Task: estimate the r2SCAN result for Ni5 Rh1 Zn4 in P4/mmm, No. 123.
Answer: partial DOS of Ni 3d states at E_F per eV and Ni atom 0.47, partial DOS of Rh 4d states at E_F per eV and Rh atom 0.92 and partial DOS of Zn 3d states at E_F per eV and Zn atom 0.010

Q: What does r2SCAN give for Ba1 Ca1 Pt1 Sr2 in P4/mmm, No. 123 (remark: metallic, and in good metals electrons carry most of the heat)?
A: The electronic heat conductivity λ_e at 300 K by the Wiedemann–Franz–Lorenz law is 26 W m-1 K-1, the Pugh's ductility index (B/G) is 1.82, the speed of sound (longitudinal) is 3.11 km s⁻¹, the sound velocity v_T (shear mode) is 1.75 km s⁻¹, the mean sound speed is 1.95 km s⁻¹, the Θ_D is 166 K and the minimum lattice thermal conductivity κ_min is 0.30 W m-1 K-1.

Task: estimate the r2SCAN result for Co2 Mn1 Se4 in C2/m, No. 12.
Answer: volume magnetization μ_0M 0.46 T and Fermi-level spin polarization 100 %

Q: What does HSE06 give for Bi2 Ga1 Ni1 O6 in R3, No. 146?
A: The largest magnitude of the magnetisation integrated over one Ni-centred atomic sphere is 1.72 μB and the largest magnitude of the magnetisation integrated over one O-centred atomic sphere is 0.23 μB.

Task: estimate the r2SCAN result for Sc1 Y4 Zn1 in P4/mmm, No. 123.
Answer: shortest Y–Zn distance 3.10 Å and shortest Y–Sc distance 3.43 Å

Task: estimate the r2SCAN+rVV10 result for C3H9Cl3GaOP in Cc.
Answer: Cl 3p electron count per atom (filled states) 5.4 and chlorine 3p band centre (filled states only, valence band top at zero) -0.84 eV

Task: estimate the r2SCAN + spin-orbit coupling result for Fe1 Ga2 Ir4 Mn1 in P4/mmm, No. 123.
Answer: magnetocrystalline anisotropy K 0.39 MJ/m³, E_MAE 0.13 meV per magnetic atom, anisotropy field 1.0 T, κ (magnetic hardness) 0.73, upper limit of the energy product 182 kJ/m³ and spin magnetization 0.96 T

Q: What does r2SCAN give for Fr2LiAsO4 in Cmc21?
A: The average QTAIM charge of Fr is 0.88 e, the average QTAIM charge of Li is 0.90 e, the average QTAIM charge of As is 2.75 e and the average QTAIM charge of O is -1.35 e.

Q: What does r2SCAN+rVV10 give for C14H14Cl2CuN2O in P21?
A: The calculated band gap is 1.50 eV.

Q: What does r2SCAN give for Mg1 Mn2 Se3 in Immm, No. 71?
A: The m_e* along a is 0.67 mₑ, the effective electron mass in the c direction is 0.82 mₑ and the electron effective mass along b is 4.2 mₑ.

Task: estimate the r2SCAN+rVV10 result for C18H11O7PRe2 in P-1.
Answer: mean Re Bader volume 15.3 Å^3, mean H Bader volume 6.6 Å^3, mean C Bader volume 11.0 Å^3, mean P Bader volume 10.6 Å^3 and mean O Bader volume 19.5 Å^3

Q: What does r2SCAN give for Mn1 Ru3 in Pmmn, No. 59?
A: The average QTAIM charge of Mn is 0.68 e and the average QTAIM charge of Ru is -0.23 e.

Task: estimate the r2SCAN+U+rVV10 result for FeAlO2Cl2 in Pmm2.
Answer: in-plane electron mass 1.8 mₑ, electron density-of-states effective mass 8.4 mₑ, N_C (300 K) 6.1e+20 cm⁻³, splitting between the lowest CB and the next like-spin CB 0.47 eV, effective mass of a hole (m*_h) 1.4 mₑ and in-plane hole effective mass m*_h,∥ 0.95 mₑ

Task: estimate the r2SCAN+rVV10 result for Al2TeSeCl2 in Cm.
Answer: average QTAIM charge of Al 2.24 e, average QTAIM charge of Te -1.33 e, average QTAIM charge of Se -1.48 e and average QTAIM charge of Cl -0.84 e

Task: estimate the r2SCAN result for Hf1 Nb2 Ta8 in C2/m, No. 12.
Answer: ΔH_f 0.04 eV atom⁻¹

Task: estimate the r2SCAN result for Ca8Al2Si in Immm.
Answer: partial DOS of Ca 3d states at E_F per eV and Ca atom 0.32, partial DOS of Al 3p states at E_F per eV and Al atom 0.11 and partial DOS of Si 3p states at E_F per eV and Si atom 0.087

Task: estimate the HSE06 result for Co3 Mg1 O13 P3 in P-1, No. 2.
Answer: calculated band gap 2.34 eV

Task: estimate the r2SCAN result for Co1 Cu1 Ti2 in P4/mmm, No. 123.
Answer: reflectance at 450 nm 50 %, reflectance at 550 nm 46 %, reflectance at 633 nm 45 % and reflectance at 650 nm 45 %

Q: What does r2SCAN+rVV10 give for Ba4 Ir1 Se1 in C2/m, No. 12?
A: The absorptive part of the interband relative permittivity at 0.5 eV is 24, the absorptive part of the interband relative permittivity at 0.75 eV is 17, the absorptive part of the interband relative permittivity at 1 eV is 10, the absorptive part of the interband relative permittivity at 1.25 eV is 7.6, the absorptive part of the interband relative permittivity at 1.5 eV is 4.2 and the absorptive part of the interband relative permittivity at 2 eV is 4.6.

Task: estimate the r2SCAN result for F6 Ge3 O9 Yb4 in Cmcm, No. 63.
Answer: m_h* along a 38 mₑ

Q: What does r2SCAN give for Au4 In1 Ti3 in P4/mmm, No. 123?
A: The cell volume per atom is 17.6 A^3/atom.

Task: estimate the r2SCAN result for Al1 Au6 Mg2 Zn1 in P-1, No. 2.
Answer: unscreened free-electron (Drude) plasma energy 6.57 eV, minimum unscreened ħω_p over polarizations 5.83 eV, plasmonic figure of merit −ε′/ε″ at 633 nm 1.0, solar-weighted absorptance of an optically thick sample 25 %, luminous transmittance of a 10 nm thick film 26 % and spectral width of the hyperbolic regime 0.00 eV

Q: What does r2SCAN+rVV10 give for Ag3 Te4 V1 in Pmn21, No. 31?
A: The energy spacing of the two uppermost valence bands is 0.65 eV.

Q: What does r2SCAN give for Ag5Zn2Sn in Immm?
A: The absorptive part of the interband relative permittivity at 0.5 eV is 96, the absorptive part of the interband relative permittivity at 0.75 eV is 63, the absorptive part of the interband relative permittivity at 1 eV is 35, the absorptive part of the interband relative permittivity at 1.25 eV is 24, the absorptive part of the interband relative permittivity at 1.5 eV is 24 and the absorptive part of the interband relative permittivity at 2 eV is 16.